PBEsol run on Sn_1 on Ta(110) (remark: the same calculation in r2SCAN+rVV10 missed its lab check on barriers) finished: minimum activation energy for surface diffusion by hopping = 0.261 eV